First-principles data

Within PBEsol, ordered Hg₀.₈Mg₀.₂S₀.₈Te₀.₂ in Imm2 (remark: without LO-TO splitting) is found to have an ω_max(Γ) of 341 1/cm. Within B3PW91, orthorhombic zinc germanium dinitride (+2.25% biaxial strain in the (001) plane, other dimensions held) is found to have a calculated band gap of 3.29 eV. Experiment gives ZnGeN2 (Pna21) a band gap of 3.4 eV (vapor-liquid-solid grown, photoluminescence). montroydite (HgO) in Pnma (+1.12% shear strain between [100] and [001]) was studied in r²SCAN+D3(BJ), where its lowest optical-branch frequency at the BZ center (negative for an imaginary mode) equals 36.27 1/cm. Cu3 Sc3 Se8 Si1 in P4̄ (-2.4% biaxial strain in the (001) plane) was studied in HSE06, where its unit-cell parameter a equals 5.672 Å, its c-axis lattice parameter equals 11.52 Å, its crystallographic density Dx equals 4.416 g/cm³, its ⟨dNN⟩ equals 2.424 Å, its shortest bond length from Cu to its first coordination sphere equals 2.449 Å and its longest Cu–neighbour distance in the first coordination sphere equals 2.479 Å. Within PBEsol, Cu2 In1 in Fd3̄m is found to have a lowest optical-branch frequency at the BZ center (negative for an imaginary mode) of 64.89 1/cm. Within HSE12, alpha-elemental bismuth (-1.6% biaxial strain in the (11-20) plane) (remark: without LO-TO splitting) is found to have an ω_max(Γ) of 121 1/cm. As measured, unstrained Bi (rhombohedral, R-3m) has a highest zone-centre phonon of 90 cm⁻¹ (single crystal, 300 K, Raman scattering). Ca2AlCoO5 in P1 was studied in r²SCAN (remark: not the ground state), where its formation energy per atom equals -2.71 eV atom⁻¹. Within PBEsol, Cl1 Te1 Y1 in P4/nmm is found to have an elastic Debye temperature θD of 284.2 K. Within HSE06, Ag1 Au2 Cd1 in P4/mmm is found to have a N(E) within ~0.4 eV of EF of 0.230 states/eV per atom and a frequency of the highest optical mode at Γ in the computed cell of 143.3 1/cm. Within PBEsol, ZrPdSn in P63mc is found to have an incompressibility of 125 GPa. ordered AgCd₀.₅Zn₁.₅Al₀.₅Ga₀.₅S₄ in P1 was studied in SevenNet-l3i5 (machine-learned potential), where its incompressibility equals 63 GPa. Al4 Pb1 in I4/m was studied in RPA@r²SCAN, where its formation energy per atom equals 0.20 eV atom⁻¹.